compound; case; functional; remark; hole capture cross section by direct multiphonon emission at 300 K for the defect in charge state -2 [cm²]; hole capture cross section by direct multiphonon emission at 150 K for the defect in charge state -2 [cm²]; hole capture cross section by direct multiphonon emission at 450 K for the defect in charge state -2 [cm²]; direct multiphonon hole capture coefficient at 300 K for the defect in charge state -2 [cm³/s]; apparent activation energy E_σ for hole capture at charge -2, from the cross-section near 300 K [eV]
monoclinic HfO2; V_Hf center, total magnetic moment 1 μB for q = -1 and 0 μB for q = -2, metastable configuration at q = -2; HSE06 + one-dimensional multiphonon theory; "one charge is never the lowest (negative U); one vibration describes it poorly; the host also self-traps holes; from an extrapolated curve; near or past the s-wave limit, so it only shows fast capture; such values missed their lab check badly, and real capture can be far faster"; 1.2e-14; 1.2e-14; 1.5e-14; 8.2e-08; 0.01